DFT results

Calculations on the reaction C2H2* → 2 CH* on Cu(111) with r²SCAN+rVV10//rev-vdW-DF2 (remark: not checked against measurements) yield an energy of reaction with all species adsorbed separately of 1.86 eV.
With RPBE//rev-vdW-DF2, we obtain for the conversion of adsorbed CH<sub>2</sub>C and adsorbed oxygen into adsorbed CHC and adsorbed OH on Ru(0001) (remark: not checked against measurements) an energy of reaction with all species adsorbed separately of 0.72 eV.
Calculations on the reaction SiH2* → Si* + H2(g) (elimination from an adsorbed fragment; the group's H leaves with one of its own H atoms) bridging the two atoms of one dimer (Ge and Ge) on otherwise H-covered Ge(001) with a (2×1) reconstruction (in-plane supercell area 2.56 nm²) with rev-vdW-DF2//r²SCAN+rVV10 (remark: not checked against measurements) yield an energy change of reaction, final state = separated products of 1.14 eV, a reaction energy with products still adsorbed of 1.11 eV and an energy cost of desorbing the gaseous product from the surface of 0.03 eV.
Calculations on the reaction OH* + MeSO3H → O3SMe* + H2O (MeSO3H = methanesulfonic acid) on amorphous SiO<sub>2</sub> surface with an OH density of 4.1 nm⁻² (in-plane cell area 1.45 nm²) with ωB97M-V//r²SCAN+rVV10 (remark: not checked against measurements; one patch of a glass that a learned potential made; the slab has a lower form) yield a reaction energy to the adsorbed products, relative to the separated reactants of -0.85 eV, a ΔE<sub>r</sub> for non-interacting reactants going to non-interacting products of -0.42 eV and a reaction energy for desorption of the gaseous product of 0.43 eV.
Calculations on the splitting of AlH(CH<sub>3</sub>)<sub>2</sub>* into AlH(CH<sub>3</sub>)* and CH<sub>3</sub>* on the Al<sub>3</sub>Ta(110) surface with aluminum as the outermost layer with optB88-vdW//rev-vdW-DF2 (remark: this method puts whole depositions too far uphill) yield an energy of reaction with all species adsorbed separately of 0.27 eV.
Calculations on the reaction Cl* + H* → HCl(g) (recombinative desorption) at neighbouring atoms of two dimers in one row (Si-Cl and Si-H) on otherwise clean Si(001)-2×1 with its in-plane lattice constant strained by −3.0% (in-plane supercell area 2.22 nm²) with rev-vdW-DF2//r²SCAN+rVV10 (remark: not checked against measurements; a state with two lone dangling bonds may have a lower, spin-polarized form) yield an energy change of reaction, final state = separated products of 2.19 eV.
Calculations on the reaction O-H* + Hf(NMe2)4 → O-Hf(NMe2)3* + HNMe2 (with further changes of bonds; Hf(NMe2)4 = tetrakis(dimethylamido)hafnium) on 4H-SiC(0001) surface with one OH group bonded to each topmost Si (in-plane cell area 0.98 nm²) with ωB97M-V//r²SCAN+rVV10 (remark: not checked against measurements; includes a surface proton's move; on the hexagonally stacked one of this polytype's two terraces) yield a reaction energy including product desorption, relative to the separated reactants, with the surface annealed of -3.38 eV.
With rev-vdW-DF2, we obtain for Ta(NH)Br* dissociation into TaBr* + NH* on the nitrogen-terminated (10-11) surface of ε-TaN (remark: this method puts whole depositions too far uphill) an energy of reaction with all species adsorbed separately of 0.29 eV.
With rev-vdW-DF2, we obtain for Mo(CO)(NO)(ads) → Mo(CO)(ads) + NO(ads) on Mo(321) (remark: this method puts whole depositions too far uphill) an energy of reaction with all species adsorbed separately of 0.38 eV.
Calculations on the conversion of *cyclo[C(CH<sub>2</sub>CH<sub>3</sub>)(O)CHCHCHCH] to *EtCp and *O on the (0001) facet of Co with RPBE//rev-vdW-DF2 (remark: not checked against measurements) yield an energy of reaction with all species adsorbed separately of -1.05 eV.
Calculations on the reaction [C5H7O2]* + Mo(cht)(CO)3 → [C5H7O2]Mo(cht)(CO)2* + CO (Mo(cht)(CO)3 = tricarbonyl(cycloheptatriene)molybdenum) at a full inhibitor layer of acetylacetone (enol) (bound by Hacac + OH* → C5H7O2* + H2O; 3.6 per nm²) on amorphous Al<sub>2</sub>O<sub>3</sub> surface with an OH density of 7.2 nm⁻² (in-plane cell area 1.11 nm²) with rev-vdW-DF2//r²SCAN+rVV10 (remark: not checked against measurements; one patch of a glass that a learned potential made; the slab has a lower form) yield a reaction energy to the adsorbed products, relative to the separated reactants of 0.97 eV.
With rev-vdW-DF2, we obtain for the decomposition Al(C<sub>2</sub>H<sub>5</sub>)F* → Al(C<sub>2</sub>H<sub>5</sub>)* + F* over Al-terminated γ-TiAl(110) (remark: this method puts whole depositions too far uphill) an energy of reaction with all species adsorbed separately of 0.31 eV.
With rev-vdW-DF2//r²SCAN+rVV10, we obtain for the reaction C5H13O2Si* + H* → C3H8 + C2H6O2Si* at a full inhibitor layer of trimethoxy(propyl)silane (bound by Si(nPr)(OMe)3 + H* → SiC5H13O2* + CH4O; 1.8 per nm²) on O-terminated TiN(111) with 1 ML O on the sites of the next N layer and H on 1/3 of the O atoms (in-plane cell area 1.62 nm²) (remark: r2SCAN+rVV10 missed its lab check on layers' densities and losses; the gaseous product is hardly bound there) a reaction energy before product desorption of 1.70 eV.
Calculations on the reaction Mo(C6H6)2 → Mo(C6H6)* + C6H6 at a full inhibitor layer of acetic acid (bound by AcOH + NH2* → C2H3O2* + NH3; 4.3 per nm²) on NH<sub>2</sub>/NH-terminated amorphous Si<sub>3</sub>N<sub>4</sub> (4.3 NH<sub>2</sub>/nm², 4.3 NH/nm²) (in-plane cell area 1.16 nm²) with HSE06-D3(BJ)//r²SCAN+rVV10 (remark: not checked against measurements; a structure isn't fully relaxed; its edge-sharing tetrahedra may be unusually reactive; one patch of a glass that a learned potential made; the slab has a lower form) yield a ΔE<sub>r</sub> for non-interacting reactants going to non-interacting products of 1.37 eV.
Calculations on the reaction Al(CH3CH(CH2)CH3)(CH2CHCH2)* → Al(CH3CH(CH2)CH3)* + CH2CHCH2* on Al/Ir-terminated IrAl(110) with RPBE//rev-vdW-DF2 (remark: this method puts whole depositions too far uphill) yield an energy of reaction with all species adsorbed separately of -0.72 eV.
With rev-vdW-DF2//r²SCAN+rVV10, we obtain for the reaction Ge2H6(g) → GeH3* + GeH3* (dissociative adsorption) at two bonded surface atoms (bare Ge and bare Ge) on otherwise H-passivated Si(110) surface (in-plane supercell area 1.25 nm²) (remark: not checked against measurements; other bonds change too; the product isn't quite the equation's) a ΔE<sub>rxn</sub> from the separated reactants to the product of -0.41 eV.